First-principles data

The complex formed by a nitrogen monovacancy and lithium replacing aluminum in w-aluminium nitride (charge -2, spin 1/2, about Cs symmetry, nucleus: Al with 3 N at 1.92 to 1.96 Å, 2.99 Å from the atom with the most spin, mean of 2 alike) was studied in HSE06 hybrid DFT (remark: the isotropic part lacks core polarization), where its smallest-magnitude principal value of the ²⁷Al hyperfine tensor equals 69.5 MHz, its intermediate-magnitude principal component of A(²⁷Al) equals 73.6 MHz and its largest-magnitude principal component of A(²⁷Al) equals 113 MHz.